YZr2B6 (P6/mmm)
functional: GGA-PBEsol
atomic volume: 11 A^3/atom

GaAl5N5As (Cm)
functional: r2SCAN+SOC
atomic volume: 12 A^3/atom

TiO (titanium monoxide) (P-62m)
functional: BLYP
mean density of states in a window of roughly ±0.2 eV centred on EF: 0.154 states/eV per atom

ZnHfPtPd (F-43m)
functional: optB88-vdW
mean density of states in a window of roughly ±0.2 eV centred on EF: 0.509 states/eV per atom
average band velocity magnitude at EF: 5.765 10⁵ m/s

Y3Au2Ga (P4/mmm)
functional: r²SCAN
lattice parameter along the a axis: 3.571 Å
c-axis length: 10.81 Å
theoretical density: 8.798 g/cm³
⟨dNN⟩: 3.091 Å
shortest center-to-vertex distance in the Ga coordination polyhedron: 3.097 Å
maximum distance from Ga to its first-shell neighbors: 3.097 Å

Ar (argon) (Pm-3n), at 6 GPa
functional: HSE06+D3
remark: without LO-TO splitting
maximum zone-center phonon frequency (no LO-TO splitting): 243 cm^-1

NiAgSn (I4/mmm)
functional: r²SCAN
remark: without LO-TO splitting
maximum zone-center phonon frequency (no LO-TO splitting): 203 cm^-1

Mg5S4Se (C2/m)
functional: GGA-PBEsol
VRH shear modulus G: 52.20 GPa
Young's modulus (Voigt–Reuss–Hill average): 127.0 GPa
Poisson's ratio νH in the Hill approximation: 0.217
longitudinal sound speed in the polycrystalline material: 6.892 km/s
aggregate shear-wave velocity VS: 4.144 km/s